Computed values

compound; space group; case; method; nearest-neighbor distance of In at the dislocation core, charge state 0 [Å]; Löwdin atomic charge of In at the dislocation core (defect charge state 0) [e]; distance of the lowest-energy site from the dislocation core centre, charge state 0 [Å]; excess Voronoi volume, in the undecorated dislocation core, of the lowest-energy site for defect charge 0 [%]
gallium phosphide (GaP); F-43m, cubic; In_Ga substitutional defect at a 30° Shockley partial with P core, Burgers vector 1/6⟨112⟩, line along ⟨110⟩, glide plane (111), core structure: glide set, with its core atoms paired along the line, one defect per 15.4 Å of line; r2SCAN; 2.49; 0.33; 3.3; 5.7